Task: estimate the r2SCAN+rVV10 result for S4TaW [Pm, No. 6].
Answer: mass per unit volume 7.30 g/cm3, energy relative to competing phases 11 meV per atom, crystal binding energy relative to isolated atoms 5.89 eV per atom and DOS at the Fermi level 0.33 per eV per atom